Computed values

HSE06+D3(BJ) gives AsP3Se2Te4 (space group Cm, no. 8) (remark: doubtful: it includes the strain energy of another functional's geometry) an excess enthalpy over a mechanical mixture of R-3m Te2As2Se and R-3m Te2P2Se of 5.174 meV atom⁻¹.